Relaxed structures from a DFT study of Hf on Al's site next to interstitial N in AlN (P63mc)

They can include metastable forms and reference structures, such as a clean host or a free molecule. Learned potentials proposed many of the starting structures, and made any amorphous part.

A periodic cell (Al149HfN151, charge +1, net moment 1 μB), relaxed in HSE06:
301
Lattice="15.5237 0 0 -7.7618 13.4439 0 0 0 14.9044" pbc="T T T"
Al 0.001 1.796 0
Al 6.208 1.794 0
Al 12.434 1.867 0.006
Al 1.508 9.793 0.007
Al 4.699 9.779 0.003
Al 6.281 12.545 0.002
Al -6.191 12.551 0
Al -3.123 12.551 -0.001
N 3.391 13.159 1.679
N 3.038 11.871 1.771
N -0.002 1.786 1.898
N 3.108 1.788 1.896
N 6.222 1.782 1.899
N 9.3 1.86 1.902
N 12.48 1.931 1.905
N -1.525 4.516 1.894
N 1.556 4.468 1.895
N 4.658 4.467 1.895
N 7.748 4.495 1.895
N 10.866 4.507 1.901
N -0.008 7.138 1.894
N 3.106 7.14 1.895
N 6.219 7.138 1.896
N -3.104 7.178 1.897
N 9.311 7.177 1.896
N 1.496 9.735 1.9
N 4.706 9.749 1.897
N -4.658 9.864 1.895
N -1.557 9.855 1.899
N 7.766 9.854 1.898
N -6.206 12.549 1.898
N -3.107 12.549 1.898
N 0.013 12.532 1.9
N 6.207 12.53 1.901
Al 1.554 0.897 2.483
Al 4.659 0.897 2.484
Al 7.778 0.898 2.494
Al 13.96 0.908 2.487
Al 0.003 3.584 2.482
Al 3.106 3.578 2.483
Al 6.209 3.58 2.483
Al 9.294 3.647 2.492
Al 12.455 3.681 2.499
Al -1.554 6.283 2.491
Al 1.549 6.256 2.482
Al 4.661 6.255 2.483
Al 7.767 6.273 2.489
Al 10.865 6.297 2.485
Al -0.045 8.899 2.498
Al 3.102 8.92 2.486
Al 6.25 8.905 2.497
Al -3.114 8.967 2.484
Al 9.321 8.965 2.484
Al 4.773 11.493 2.529
Al -1.572 11.647 2.488
Al 7.782 11.645 2.489
Al -4.657 11.652 2.486
Al 10.906 1.238 2.599
Al 1.401 11.463 2.556
N 1.551 0.896 4.38
N 4.658 0.896 4.38
N 7.77 0.896 4.391
N 10.867 0.933 4.427
N 13.962 0.898 4.387
N -0.003 3.586 4.38
N 3.105 3.582 4.38
N 6.212 3.584 4.38
N 9.314 3.597 4.389
N 12.42 3.605 4.397
N -1.555 6.28 4.387
N 1.55 6.27 4.381
N 4.659 6.269 4.38
N 7.764 6.277 4.385
N 10.865 6.285 4.382
N -3.108 8.967 4.381
N -0.008 8.956 4.394
N 3.102 8.959 4.387
N 6.213 8.957 4.392
N 9.314 8.967 4.38
N 1.54 11.641 4.405
N 4.652 11.646 4.382
N -4.659 11.653 4.382
N -1.551 11.653 4.383
N 7.757 11.653 4.384
Al 0.002 1.795 4.965
Al 3.104 1.792 4.967
Al 6.206 1.794 4.967
Al 9.297 1.814 5.006
Al 12.438 1.818 5.007
Al -1.544 4.492 4.978
Al 1.553 4.477 4.967
Al 4.656 4.477 4.967
Al 7.756 4.488 4.974
Al 10.865 4.499 4.978
Al -3.106 7.177 4.972
Al 0 7.163 4.977
Al 3.104 7.158 4.967
Al 6.209 7.162 4.975
Al 9.313 7.177 4.971
Al 1.549 9.837 4.996
Al 4.655 9.842 4.986
Al -4.659 9.862 4.97
Al -1.559 9.858 4.974
Al 7.765 9.858 4.972
Al -6.209 12.551 4.968
Al -3.109 12.55 4.969
Al -0.011 12.552 4.99
Al 3.1 12.555 4.97
Al 6.211 12.553 4.978
N 0.001 1.794 6.861
N 3.104 1.792 6.863
N 6.207 1.794 6.862
N 9.312 1.798 6.892
N 12.42 1.799 6.892
N -1.549 4.485 6.87
N 1.553 4.48 6.864
N 4.656 4.48 6.864
N 7.758 4.484 6.867
N 10.865 4.489 6.869
N -3.105 7.174 6.867
N 0.001 7.169 6.869
N 3.104 7.167 6.862
N 6.207 7.169 6.867
N 9.313 7.174 6.866
N -4.658 9.861 6.865
N -1.555 9.86 6.867
N 1.552 9.86 6.885
N 4.655 9.863 6.878
N 7.762 9.86 6.865
N -6.211 12.55 6.863
N -3.106 12.55 6.863
N 0.001 12.548 6.882
N 6.203 12.547 6.874
N 3.103 12.552 6.869
Al 1.553 0.898 7.45
Al 6.215 8.96 7.45
Al -4.659 11.653 7.45
Al 7.765 11.65 7.448
Al 4.654 0.898 7.451
Al 7.752 0.901 7.457
Al 10.866 0.898 7.47
Al 13.979 0.9 7.453
Al 0.002 3.586 7.452
Al 3.104 3.584 7.451
Al 6.207 3.586 7.452
Al 9.312 3.6 7.457
Al 12.419 3.601 7.457
Al -1.554 6.278 7.454
Al 1.553 6.27 7.452
Al 4.656 6.27 7.451
Al 7.762 6.277 7.452
Al 10.865 6.282 7.455
Al -3.108 8.965 7.453
Al -0.008 8.959 7.454
Al 3.105 8.952 7.453
Al 9.315 8.965 7.453
Al -1.56 11.65 7.453
Al 1.554 11.654 7.469
Al 4.652 11.654 7.468
N 1.552 0.898 9.347
N 4.655 0.898 9.347
N 7.752 0.901 9.345
N 13.979 0.901 9.342
N 0.001 3.585 9.348
N 3.104 3.584 9.348
N 6.208 3.586 9.348
N 9.313 3.597 9.346
N 12.418 3.597 9.346
N -1.555 6.277 9.347
N 1.552 6.271 9.348
N 4.656 6.271 9.347
N 7.763 6.276 9.346
N 10.866 6.28 9.349
N -3.107 8.965 9.348
N -0.007 8.96 9.345
N 3.104 8.953 9.343
N 6.215 8.959 9.342
N 9.315 8.965 9.348
N -1.56 11.65 9.345
N 7.767 11.65 9.342
N -4.658 11.652 9.345
N 10.866 0.89 9.382
N 1.558 11.656 9.382
N 4.65 11.655 9.382
Al 0.006 1.797 9.937
Al 3.104 1.794 9.934
Al 6.202 1.797 9.937
Al 9.296 1.808 9.916
Al 12.435 1.808 9.916
Al -1.549 4.487 9.932
Al 1.553 4.48 9.935
Al 4.655 4.48 9.934
Al 7.757 4.487 9.932
Al 10.866 4.49 9.934
Al -3.106 7.173 9.934
Al -0.001 7.166 9.931
Al 3.104 7.161 9.935
Al 6.21 7.165 9.929
Al 9.314 7.173 9.933
Al 1.549 9.839 9.919
Al 4.659 9.838 9.917
Al -4.658 9.861 9.933
Al -1.557 9.858 9.933
Al 7.765 9.859 9.931
Al -6.206 12.55 9.93
Al -3.111 12.55 9.932
Al -0.02 12.556 9.92
Al 6.228 12.557 9.918
Al 3.104 12.549 9.977
N 0.003 1.795 11.836
N 3.104 1.793 11.832
N 6.204 1.795 11.836
N 9.285 1.818 11.802
N 12.445 1.817 11.803
N -1.545 4.488 11.825
N 1.553 4.479 11.832
N 4.655 4.479 11.832
N 7.753 4.488 11.827
N 10.866 4.487 11.83
N -3.105 7.173 11.83
N 0 7.161 11.824
N 3.104 7.162 11.834
N 6.209 7.16 11.824
N 9.313 7.173 11.83
N 1.547 9.827 11.808
N 4.663 9.824 11.808
N -4.658 9.862 11.831
N -1.554 9.86 11.831
N 7.762 9.86 11.83
N -6.203 12.552 11.827
N -3.113 12.552 11.828
N -0.031 12.56 11.81
N 6.24 12.56 11.809
N 3.107 12.545 11.967
Al 10.865 0.997 12.343
Al 1.469 11.604 12.35
Al 4.741 11.601 12.338
Al 1.555 0.898 12.418
Al 4.653 0.898 12.418
Al 7.755 0.904 12.412
Al 13.976 0.905 12.413
Al 0.001 3.588 12.417
Al 3.104 3.584 12.417
Al 6.207 3.588 12.418
Al 9.305 3.608 12.412
Al 12.427 3.608 12.412
Al -1.554 6.276 12.413
Al 1.55 6.268 12.416
Al 4.658 6.268 12.416
Al 7.763 6.275 12.413
Al 10.866 6.281 12.417
Al -0.014 8.944 12.412
Al 3.103 8.95 12.411
Al 6.223 8.942 12.411
Al -3.109 8.963 12.417
Al 9.317 8.963 12.416
Al -4.658 11.652 12.416
Al -1.574 11.651 12.415
Al 7.783 11.651 12.414
N 10.863 1.108 14.209
N 1.375 11.55 14.236
N 4.842 11.539 14.232
N 1.551 0.897 14.318
N 4.658 0.897 14.318
N 7.775 0.893 14.324
N 13.956 0.894 14.324
N -0.001 3.585 14.317
N 3.105 3.582 14.315
N 6.21 3.584 14.318
N 9.3 3.632 14.31
N 12.434 3.635 14.306
N -1.557 6.279 14.307
N 1.55 6.268 14.316
N 4.659 6.268 14.316
N 7.767 6.276 14.309
N 10.866 6.288 14.314
N -0.03 8.926 14.305
N 6.24 8.923 14.306
N -3.112 8.963 14.314
N 3.103 8.964 14.318
N 9.32 8.962 14.313
N -1.593 11.646 14.315
N 7.802 11.646 14.314
N -4.657 11.651 14.313
Hf 3.129 12.524 14.64
Al 3.105 1.794 14.903
Al 9.298 1.864 14.899
Al -1.541 4.503 14.901
Al 1.555 4.475 14.903
Al 4.655 4.475 14.902
Al 7.75 4.499 14.901
Al 10.869 4.505 14.898
Al -0.009 7.149 14.902
Al 6.219 7.146 14.903
Al -3.105 7.175 14.9
Al 3.104 7.153 14.902
Al 9.314 7.174 14.899
Al -1.564 9.849 14.899
Al 7.773 9.849 14.899
Al -4.658 9.86 14.9
Al -0.066 12.539 14.901

A periodic cell (Al149HfN151), relaxed in HSE06:
301
Lattice="15.5237 0 0 -7.7618 13.4439 0 0 0 14.9044" pbc="T T T"
Al 0.002 1.794 0.007
Al 3.103 1.795 0.002
Al 6.206 1.795 0.003
Al 9.293 1.858 -0.001
Al 12.439 1.857 0.021
Al -1.542 4.498 0.001
Al 1.555 4.48 0.003
Al 4.654 4.481 0.002
Al 7.751 4.498 0.001
Al -0.009 7.153 0.001
Al 3.105 7.167 0.007
Al 6.22 7.155 0.005
Al 1.506 9.81 0.021
Al 4.702 9.794 0.025
Al 7.777 9.85 -0.001
Al -6.191 12.546 0.005
Al -3.125 12.549 0.001
Al -0.068 12.534 -0.001
Al 6.288 12.541 0.025
N 2.938 11.794 1.791
N 3.675 13.069 1.791
N 0.008 1.791 1.901
N 3.109 1.794 1.899
N 6.214 1.79 1.902
N 9.303 1.83 1.901
N 12.494 1.938 1.906
N -1.526 4.514 1.897
N 1.559 4.478 1.899
N 4.658 4.477 1.899
N 7.755 4.487 1.899
N 10.866 4.499 1.903
N -0.015 7.131 1.897
N 6.227 7.142 1.901
N -3.105 7.17 1.9
N 3.11 7.164 1.901
N 9.317 7.167 1.898
N 1.464 9.721 1.906
N 4.74 9.777 1.903
N 7.794 9.841 1.899
N -4.652 9.858 1.898
N -1.568 9.851 1.903
N -6.176 12.546 1.901
N -0.038 12.539 1.901
N 6.322 12.517 1.903
N -3.113 12.551 1.899
Al 1.556 0.893 2.483
Al 4.657 0.898 2.485
Al 7.768 0.893 2.493
Al 13.964 0.881 2.474
Al 0.004 3.584 2.483
Al 3.107 3.584 2.485
Al 6.208 3.585 2.485
Al 9.302 3.621 2.492
Al 12.454 3.668 2.504
Al -1.555 6.275 2.495
Al 1.555 6.271 2.483
Al 4.661 6.272 2.483
Al 7.77 6.269 2.491
Al 10.866 6.285 2.488
Al -0.055 8.891 2.504
Al 6.257 8.925 2.498
Al -3.114 8.958 2.488
Al 3.114 8.977 2.474
Al 9.33 8.954 2.488
Al -4.649 11.647 2.491
Al -1.589 11.644 2.492
Al 4.718 11.617 2.46
Al 7.818 11.629 2.498
Al 10.923 1.149 2.55
Al 1.361 11.476 2.55
N 1.554 0.895 4.383
N 4.656 0.896 4.383
N 7.761 0.897 4.392
N 10.858 0.933 4.413
N 13.965 0.896 4.382
N 0 3.587 4.384
N 3.105 3.585 4.383
N 6.209 3.586 4.383
N 9.312 3.594 4.39
N 12.421 3.605 4.401
N -1.556 6.276 4.392
N 1.551 6.274 4.384
N 4.659 6.274 4.383
N 7.766 6.273 4.388
N 10.866 6.278 4.386
N -3.109 8.961 4.386
N -0.016 8.951 4.401
N 3.102 8.969 4.382
N 6.223 8.955 4.396
N 9.321 8.959 4.386
N -4.655 11.648 4.388
N -1.561 11.649 4.39
N 1.516 11.641 4.413
N 7.775 11.643 4.396
N 4.657 11.652 4.367
Al 3.1 12.55 4.94
Al -0.001 1.791 4.96
Al 3.103 1.794 4.968
Al 6.204 1.796 4.969
Al 9.301 1.807 4.993
Al 12.431 1.807 4.987
Al -1.545 4.487 4.98
Al 1.553 4.481 4.967
Al 4.655 4.483 4.968
Al 7.757 4.485 4.974
Al 10.865 4.491 4.978
Al -3.106 7.171 4.976
Al -0.001 7.161 4.98
Al 3.106 7.172 4.96
Al 6.211 7.166 4.974
Al 9.315 7.171 4.974
Al 1.546 9.842 4.987
Al -4.657 9.858 4.974
Al -1.561 9.856 4.978
Al 4.661 9.861 4.956
Al 7.771 9.854 4.976
Al -6.205 12.549 4.974
Al 6.21 12.543 4.956
Al -3.111 12.55 4.974
Al -0.019 12.553 4.993
N 0.001 1.794 6.86
N 3.104 1.794 6.866
N 6.204 1.796 6.865
N 9.308 1.797 6.885
N 12.419 1.796 6.88
N -1.549 4.483 6.873
N 1.553 4.481 6.865
N 4.655 4.482 6.866
N 7.758 4.483 6.869
N 10.864 4.485 6.872
N -3.106 7.171 6.871
N 0 7.166 6.873
N 3.104 7.169 6.86
N 6.208 7.167 6.869
N 9.314 7.17 6.87
N -4.657 9.859 6.87
N -1.557 9.859 6.872
N 1.549 9.857 6.88
N 4.657 9.862 6.863
N 7.766 9.857 6.87
N 6.207 12.546 6.863
N -6.208 12.55 6.869
N -3.108 12.55 6.869
N -0.007 12.55 6.885
N 3.1 12.55 6.854
Al 13.976 0.896 7.445
Al 3.108 8.959 7.445
Al 6.211 8.962 7.444
Al 4.651 11.655 7.449
Al 7.763 11.651 7.444
Al 1.552 0.899 7.45
Al 4.653 0.899 7.454
Al 7.752 0.902 7.457
Al 10.865 0.893 7.455
Al 0.003 3.584 7.452
Al 3.104 3.586 7.452
Al 6.205 3.587 7.454
Al 9.311 3.594 7.457
Al 12.419 3.592 7.453
Al -1.553 6.274 7.457
Al 1.555 6.272 7.452
Al 4.655 6.273 7.45
Al 7.761 6.275 7.454
Al 10.865 6.277 7.457
Al -3.108 8.962 7.457
Al -0.006 8.959 7.453
Al 9.315 8.962 7.456
Al -1.561 11.65 7.457
Al -4.659 11.652 7.454
Al 1.554 11.655 7.455
N 1.552 0.899 9.348
N 7.752 0.902 9.347
N 13.977 0.899 9.338
N 0.002 3.585 9.349
N 3.104 3.585 9.35
N 9.312 3.594 9.348
N 12.418 3.592 9.346
N 1.554 6.273 9.349
N 4.655 6.273 9.348
N 7.762 6.275 9.348
N -0.006 8.96 9.346
N 3.105 8.956 9.338
N 6.212 8.96 9.34
N -1.561 11.649 9.348
N -4.658 11.651 9.348
N 7.765 11.65 9.34
N 4.654 0.898 9.35
N 10.865 0.891 9.367
N 6.206 3.587 9.35
N -1.554 6.275 9.35
N 10.866 6.276 9.352
N -3.107 8.962 9.352
N 9.316 8.962 9.351
N 1.556 11.656 9.367
N 4.651 11.655 9.363
Al 0.002 1.794 9.937
Al 3.102 1.794 9.937
Al 6.203 1.797 9.939
Al 9.301 1.802 9.921
Al 12.43 1.801 9.919
Al -1.55 4.483 9.933
Al 1.553 4.481 9.937
Al 4.655 4.483 9.937
Al 7.757 4.485 9.935
Al 10.866 4.485 9.935
Al -3.105 7.171 9.937
Al 0 7.167 9.933
Al 3.105 7.167 9.937
Al 6.209 7.169 9.93
Al 9.313 7.171 9.936
Al 1.551 9.845 9.919
Al 4.658 9.846 9.918
Al -4.658 9.859 9.936
Al -1.556 9.857 9.935
Al 7.763 9.859 9.929
Al -6.209 12.549 9.93
Al -3.11 12.55 9.935
Al -0.015 12.554 9.921
Al 6.221 12.554 9.918
Al 3.104 12.548 9.965
N 0.002 1.794 11.836
N 3.103 1.795 11.834
N 6.204 1.796 11.837
N 9.291 1.811 11.81
N 12.439 1.809 11.808
N -1.546 4.485 11.826
N 1.553 4.481 11.834
N 4.655 4.482 11.834
N 7.754 4.486 11.829
N 10.866 4.484 11.831
N -3.105 7.17 11.831
N 0 7.163 11.826
N 3.105 7.168 11.836
N 6.209 7.163 11.825
N 9.314 7.17 11.831
N 1.548 9.834 11.808
N 4.661 9.834 11.809
N -4.657 9.859 11.831
N -1.555 9.858 11.831
N 7.764 9.858 11.826
N -6.204 12.551 11.825
N -3.113 12.552 11.829
N -0.028 12.558 11.81
N 6.233 12.556 11.809
N 3.105 12.547 11.926
Al 1.553 0.896 12.421
Al 4.652 0.898 12.421
Al 7.756 0.9 12.415
Al 13.973 0.899 12.42
Al 10.865 0.971 12.367
Al 0.001 3.587 12.421
Al 3.104 3.586 12.421
Al 6.206 3.589 12.421
Al 9.307 3.601 12.415
Al 12.426 3.599 12.415
Al -1.553 6.274 12.416
Al 1.552 6.272 12.421
Al 4.658 6.274 12.421
Al 7.761 6.276 12.417
Al 10.867 6.277 12.42
Al -0.009 8.949 12.415
Al 6.22 8.95 12.414
Al -3.107 8.961 12.42
Al 3.104 8.96 12.42
Al 9.316 8.962 12.417
Al -1.57 11.65 12.415
Al 1.487 11.616 12.367
Al 4.72 11.615 12.361
Al 7.778 11.649 12.414
Al -4.659 11.651 12.417
N 10.86 1.097 14.238
N 1.375 11.557 14.238
N 4.827 11.554 14.247
N 1.553 0.895 14.319
N 4.655 0.897 14.32
N 7.767 0.894 14.323
N 13.963 0.893 14.325
N 0.002 3.586 14.319
N 3.105 3.585 14.318
N 6.208 3.586 14.32
N 9.299 3.629 14.313
N 12.435 3.629 14.306
N -1.556 6.276 14.309
N 1.553 6.272 14.319
N 4.658 6.273 14.319
N 7.766 6.276 14.312
N 10.867 6.282 14.315
N -0.03 8.927 14.306
N 6.241 8.929 14.305
N -3.111 8.958 14.315
N 3.103 8.972 14.325
N 9.324 8.957 14.312
N -4.657 11.647 14.312
N -1.598 11.643 14.313
N 7.807 11.641 14.305
Hf 3.131 12.532 14.783
Al 10.871 4.496 14.902
Al -3.104 7.17 14.903
Al 9.316 7.17 14.902
Al -1.563 9.848 14.902
Al -4.656 9.857 14.902

A periodic cell (Al149HfN151, charge -2), relaxed in HSE06:
301
Lattice="15.5237 0 0 -7.7618 13.4439 0 0 0 14.9044" pbc="T T T"
Al 0.004 1.791 0.005
Al 6.206 1.795 0.002
Al 9.311 1.792 0.017
Al 12.42 1.791 0.018
Al -1.547 4.479 0.012
Al 1.557 4.479 0.001
Al 0.005 7.166 0.012
Al 3.108 7.168 0.005
Al 1.554 9.859 0.018
Al 4.652 9.86 0.017
Al 3.103 12.549 0.015
Al -0.001 12.551 0.017
Al 6.206 12.552 0.017
N 0 1.792 1.9
N 3.105 1.793 1.895
N 6.208 1.794 1.899
N 9.313 1.792 1.91
N 12.417 1.792 1.911
N -1.55 4.478 1.903
N 1.555 4.48 1.898
N 4.657 4.481 1.895
N 7.758 4.479 1.886
N 10.866 4.481 1.887
N -3.102 7.169 1.869
N 0.004 7.169 1.903
N 3.105 7.17 1.9
N 6.204 7.171 1.886
N 9.311 7.17 1.867
N -4.659 9.862 1.867
N -1.552 9.86 1.887
N 1.552 9.861 1.911
N 4.652 9.862 1.91
N 7.756 9.862 1.871
N 0 12.549 1.91
N 3.102 12.549 1.909
N -6.213 12.552 1.886
N -3.104 12.552 1.886
N 6.205 12.551 1.91
Al 1.553 0.893 2.485
Al 4.656 0.894 2.486
Al 7.759 0.898 2.495
Al 10.865 0.898 2.498
Al 13.971 0.898 2.496
Al 0.002 3.584 2.488
Al 3.107 3.584 2.487
Al 6.211 3.587 2.486
Al 9.315 3.593 2.486
Al 12.412 3.59 2.49
Al -1.557 6.277 2.481
Al 1.555 6.273 2.488
Al 4.661 6.275 2.485
Al 7.76 6.275 2.465
Al 10.866 6.28 2.469
Al -3.11 8.96 2.469
Al -0.008 8.966 2.49
Al 3.104 8.962 2.496
Al 6.216 8.965 2.482
Al 9.31 8.965 2.457
Al -1.559 11.647 2.486
Al 7.763 11.645 2.482
Al -4.659 11.652 2.465
Al 1.55 11.653 2.498
Al 4.655 11.653 2.497
N 7.743 6.265 4.344
N 9.307 8.967 4.333
N -4.659 11.672 4.344
N 1.552 0.898 4.379
N 4.658 0.898 4.38
N 7.76 0.898 4.388
N 10.864 0.897 4.389
N 13.969 0.899 4.389
N 0.006 3.581 4.38
N 3.107 3.584 4.383
N 6.208 3.584 4.38
N 9.315 3.591 4.38
N 12.412 3.589 4.382
N -1.542 6.268 4.37
N 1.559 6.271 4.38
N 4.655 6.273 4.379
N 10.869 6.282 4.355
N -3.111 8.957 4.355
N -0.007 8.967 4.382
N 3.102 8.963 4.389
N 6.212 8.966 4.376
N -1.558 11.648 4.38
N 7.76 11.648 4.376
N 1.551 11.653 4.389
N 4.653 11.654 4.388
Al 9.299 7.176 4.939
Al -4.67 9.869 4.939
Al 0.002 1.789 4.973
Al 3.105 1.789 4.972
Al 6.207 1.794 4.975
Al 9.313 1.802 4.975
Al 12.415 1.8 4.978
Al -1.554 4.475 4.961
Al 1.554 4.48 4.972
Al 4.66 4.483 4.972
Al 7.763 4.489 4.97
Al 10.862 4.509 4.995
Al -3.103 7.169 4.983
Al 0.004 7.175 4.961
Al 3.109 7.17 4.973
Al 6.213 7.174 4.967
Al -1.578 9.849 4.995
Al 7.781 9.848 4.998
Al 1.544 9.859 4.978
Al 4.663 9.858 4.975
Al -6.211 12.542 4.967
Al -3.11 12.543 4.97
Al -0.009 12.544 4.975
Al 3.102 12.549 4.98
Al 6.213 12.543 4.975
N 9.226 7.149 6.774
N -4.683 9.946 6.774
N 0.003 1.787 6.867
N 3.105 1.792 6.869
N 6.207 1.794 6.871
N 9.314 1.795 6.866
N 12.414 1.797 6.871
N -1.538 4.447 6.852
N 1.558 4.478 6.87
N 4.657 4.481 6.869
N 7.753 4.471 6.864
N 10.861 4.511 6.874
N -3.034 7.13 6.854
N 0.037 7.175 6.852
N 3.111 7.171 6.867
N 6.187 7.177 6.86
N -1.581 9.849 6.874
N 1.546 9.861 6.871
N 4.652 9.864 6.866
N 7.773 9.852 6.877
N -0.002 12.547 6.866
N 6.203 12.549 6.866
N -6.226 12.564 6.86
N -3.1 12.561 6.864
N 3.1 12.55 6.875
Al -1.502 6.245 7.39
Al 7.748 6.278 7.435
Al -4.668 11.661 7.435
Al 1.551 0.89 7.458
Al 4.659 0.892 7.46
Al 7.762 0.896 7.451
Al 10.863 0.902 7.457
Al 13.968 0.897 7.451
Al 0.008 3.572 7.455
Al 3.111 3.581 7.456
Al 6.214 3.585 7.46
Al 9.327 3.602 7.462
Al 12.399 3.607 7.457
Al 1.568 6.274 7.455
Al 4.662 6.278 7.458
Al -0.029 8.969 7.457
Al 3.103 8.966 7.451
Al 6.226 8.973 7.462
Al -1.561 11.632 7.462
Al 7.761 11.631 7.462
Al 1.546 11.652 7.457
Al 4.656 11.652 7.456
Al 10.804 6.406 7.556
Al 9.407 8.909 7.597
Al -3.251 8.951 7.556
N 10.833 8.086 8.624
N 7.758 0.898 9.349
N 13.972 0.904 9.35
N -1.412 6.193 9.286
N 7.765 6.291 9.329
N 3.099 8.958 9.35
N -4.671 11.64 9.329
N 1.56 0.886 9.356
N 4.659 0.889 9.357
N 10.866 0.888 9.362
N 9.28 3.5 9.359
N 12.453 3.523 9.362
N 0.031 3.554 9.354
N 3.118 3.577 9.354
N 6.216 3.587 9.357
N 10.766 5.93 9.442
N 1.594 6.263 9.354
N 4.67 6.273 9.356
N 0.071 8.964 9.362
N 6.116 8.981 9.359
N -2.858 9.222 9.442
N -1.496 11.723 9.359
N 1.559 11.657 9.362
N 4.641 11.661 9.361
N 7.7 11.723 9.359
N 9.01 9.138 9.5
Hf -3.171 7.208 9.798
Al 9.392 7.271 9.806
Al -4.706 9.741 9.806
Al 0.012 1.771 9.939
Al 3.109 1.78 9.934
Al 6.21 1.792 9.935
Al 9.296 1.756 9.948
Al 12.431 1.763 9.946
Al -1.525 4.434 9.931
Al 1.568 4.472 9.935
Al 4.67 4.483 9.934
Al 7.789 4.503 9.922
Al 0.055 7.17 9.931
Al 3.129 7.171 9.939
Al 6.232 7.192 9.926
Al 1.584 9.864 9.946
Al 4.613 9.868 9.947
Al -6.217 12.517 9.926
Al -3.11 12.513 9.922
Al 3.101 12.55 9.949
Al 0.022 12.582 9.948
Al 6.179 12.581 9.947
Al 10.853 4.276 10.01
Al -1.381 9.973 10.01
Al 7.573 9.968 10.014
N 0 1.787 11.842
N 3.106 1.791 11.835
N 6.212 1.791 11.838
N 12.421 1.78 11.849
N -1.547 4.473 11.837
N 1.558 4.478 11.837
N 4.659 4.481 11.835
N 7.768 4.481 11.832
N 0.01 7.169 11.837
N 3.109 7.173 11.842
N 6.208 7.179 11.834
N 9.325 7.176 11.793
N -4.657 9.846 11.793
N 1.564 9.864 11.849
N 4.633 9.868 11.849
N -6.218 12.545 11.834
N -3.101 12.542 11.832
N 3.101 12.55 11.85
N 6.189 12.564 11.849
N 9.311 1.776 11.85
N 10.869 4.413 11.902
N -3.104 7.17 11.901
N -1.492 9.891 11.902
N 7.684 9.904 11.909
N 0.013 12.559 11.85
Al 9.292 8.976 12.333
Al 1.557 0.888 12.416
Al 4.657 0.889 12.412
Al 7.76 0.898 12.436
Al 10.865 0.895 12.436
Al 13.971 0.899 12.437
Al 0.008 3.58 12.422
Al 3.111 3.581 12.418
Al 6.216 3.589 12.412
Al 9.299 3.566 12.443
Al 12.433 3.567 12.448
Al -1.538 6.266 12.433
Al 1.561 6.27 12.422
Al 4.667 6.274 12.416
Al 7.782 6.29 12.38
Al 10.837 6.25 12.394
Al -3.099 9 12.394
Al 0.023 8.96 12.448
Al 3.103 8.962 12.437
Al 6.179 8.964 12.445
Al -4.661 11.626 12.38
Al -1.543 11.674 12.443
Al 1.553 11.653 12.436
Al 4.651 11.655 12.436
Al 7.745 11.677 12.445
N 1.554 0.9 14.316
N 4.657 0.898 14.313
N 7.761 0.897 14.332
N 10.866 0.897 14.334
N 13.971 0.9 14.333
N 0.005 3.583 14.321
N 3.107 3.584 14.317
N 6.208 3.584 14.313
N 9.304 3.575 14.335
N 12.431 3.578 14.339
N -1.541 6.267 14.324
N 1.556 6.271 14.321
N 4.655 6.271 14.316
N 7.759 6.274 14.296
N 10.86 6.265 14.303
N -3.1 8.973 14.303
N 0.012 8.956 14.339
N 3.102 8.962 14.333
N 6.189 8.959 14.335
N 9.306 8.968 14.277
N -4.659 11.654 14.296
N -1.549 11.665 14.335
N 1.552 11.652 14.334
N 4.653 11.654 14.335
N 7.755 11.671 14.335
Al 3.106 1.791 14.901
Al 4.659 4.481 14.901
Al 7.759 4.487 14.897
Al 10.864 4.481 14.896
Al -3.111 7.174 14.872
Al 6.211 7.167 14.897
Al 9.312 7.179 14.87
Al -4.666 9.856 14.87
Al -1.553 9.861 14.896
Al 7.76 9.86 14.875
Al -6.206 12.548 14.897
Al -3.112 12.547 14.897
